PBEsol predicts that Si: the Si(001) surface with 1 Si and 4 H added, structure 31e496 has an E_rel (start = 0) of -0.89 eV.